{"compound": "V₆Mo₃MnCr₂ intermetallic", "space_group": "Cmmm", "method": "AM05", "N(E) within ~0.4 eV of EF [states/eV per atom]": 0.767}